## gaseous HfH2F⁻, singlet, anion of: fluorodihydridohafnium
ωB97X-D3(BJ) results
Hf–H distance (center to ligand): 1.928 Å
Hf–F interatomic distance: 1.937 Å
F-Hf-H bond angle: 112 deg
angle H-Hf-H: 136 deg

## gas-phase reaction HfI4 + SiH(OSiH3)3 → HfHI3 + SiI(OSiH3)3, second reactant: a molecular model of a hydride; surface modeled: silica
ωB97X-D3(BJ) results
Hf–H internuclear separation for the new bond in the first-listed product: 1.82 Å
Mayer bond order of the first product's new hafnium–hydrogen bond: 0.99
q_Hf (Hirshfeld, product 1): 0.46 e
Si-I distance (new bond, second product): 2.43 Å
Si–I Mayer bond order in the second product (new bond): 1.07
Hirshfeld charge of the reaction-site Si atom in the second product: 0.53 e

## homogeneous gas reaction in which HfCl4 and AlH3 swap ligands to yield HfHCl3 and AlH2Cl
ωB97X-D3(BJ) results
Hf–H internuclear separation for the new bond in the first-listed product: 1.83 Å
Mayer bond order of the first product's new hafnium–hydrogen bond: 0.98
q_Hf (Hirshfeld, product 1): 0.66 e
Al-Cl distance (new bond, second product): 2.10 Å
Al–Cl Mayer bond order in the second product (new bond): 1.18
net charge on Al in the second product from Hirshfeld population analysis: 0.52 e

## homogeneous gas reaction in which Hf(CH3O)4 and BH3 swap ligands to yield HfH(CH3O)3 and BH2OCH3
ωB97X-D3(BJ) results
Hf–H internuclear separation for the new bond in the first-listed product: 1.87 Å
Mayer bond order of the first product's new hafnium–hydrogen bond: 0.95
q_Hf (Hirshfeld, product 1): 0.79 e
B-O distance (new bond, second product): 1.34 Å
B–O Mayer bond order in the second product (new bond): 1.38
net charge on B in the second product from Hirshfeld population analysis: 0.19 e

## gaseous HfHF⁺, doublet, cation of: fluorohydridohafnium
ωB97X-D3(BJ) results
Hf–H interatomic distance: 1.788 Å
Hf–F interatomic distance: 1.824 Å
F-Hf-H bond angle: 103 deg

## gaseous HfHF3, name: trifluorohydridohafnium
ωB97X-D3(BJ) results
Hf–H interatomic distance: 1.843 Å
Hf–F distance (center to ligand): 1.900 Å
angle F-Hf-F: 112 deg
F-Hf-H bond angle: 107 deg

## gaseous HfH(NMe2)⁺, doublet, cation of: (dimethylamido)hydridohafnium
ωB97X-D3(BJ) results
Hf–H distance (center to ligand): 1.812 Å
Hf–N interatomic distance: 1.922 Å
H-Hf-N bond angle: 106 deg

## homogeneous gas reaction in which HfF4 and BH3 swap ligands to yield HfHF3 and BH2F
ωB97X-D3(BJ) results
Hf–H internuclear separation for the new bond in the first-listed product: 1.85 Å
Mayer bond order of the first product's new hafnium–hydrogen bond: 0.97
q_Hf (Hirshfeld, product 1): 0.96 e
B-F distance (new bond, second product): 1.32 Å
B–F Mayer bond order in the second product (new bond): 1.21
net charge on B in the second product from Hirshfeld population analysis: 0.26 e